| Compound | Symmetry | Case | Functional | Calculated energy band gap [eV] |
|---|---|---|---|---|
| RuPt4NiSi4 | Amm2 | on the lattice of RuPt4NiGe4 | DFT-HSE06 | 0.00 |
| La4AsS3 | R-3m | - | DFT-PBEsol | 0.00 |
| C16H4Cl4N4 | P-1 | +1% isotropic strain within the (001) plane | PBE0 | 2.98 |
| TiNiCu4Al2 | Pmmm | +2% isotropic strain within the (010) plane | DFT-r2SCAN | 0.00 |